First-principles data

DFT-PBEsol gives barium zirconium tin oxide (Ba2ZrSnO6) (space group No. 225) (at p = 8 GPa) an enthalpy with the P4/mmm phase taken as zero of -8.72 meV per atom.
revPBE gives lead hafnium niobium oxide (Pb2HfNbO6) (space group No. 99) (at p = 9 GPa) (remark: doubtful: it includes the strain energy of another functional's geometry) an enthalpy with the P4/mmm phase taken as zero of 5.70 meV per atom.
revTPSS gives lead zirconium titanium oxide (Pb2ZrTiO6) (space group No. 123) (at 5 GPa, relaxed from the Cmmm structure) an enthalpy with the P4/mmm phase taken as zero of 0.000 meV per atom.